Calculated properties

We ran r²SCAN on monoclinic InGaS$_{3}$ (space group Cc) (remark: doubtful: the cell and its end members may not have kept one structure) and found that its energy of mixing from Ga2S3 and In2S3 in the Cc structure is 11.45 meV/atom.